Simulation summary

c-Si, point defect Te_Si, charge +1, spin 1/2, about Td symmetry, nucleus: Si with 4 Si at 2.35 to 2.36 Å, 3.87 Å from the atom with the most spin, mean of 12 alike by HSE (remark: probably depends on the cell's size; sensitive to the k-mesh; the isotropic part lacks core polarization) -> smallest-magnitude principal value of the ²⁹Si hyperfine tensor -1.53 MHz, intermediate-magnitude principal value of the ²⁹Si hyperfine tensor -1.66 MHz, silicon-29 hyperfine interaction along the principal axis of strongest coupling -3.32 MHz